Crystal & Space group & System & Theory & Vacancy formation energy of the most electronegative element [eV] & Change in total cell magnetization due to one vacancy [μ_B] \\
\hline
tetragonal TlInTe$_{2}$ & - & neutral tellurium-site vacancy (V$_{Te}$) & r2SCAN+rVV10 & 2.08 & 0.00 \\
Rb$_{2}$InGaH$_{4}$ & #51 & neutral hydrogen-site vacancy (V$_{H}$) & r2SCAN & 0.82 & 0.00 \\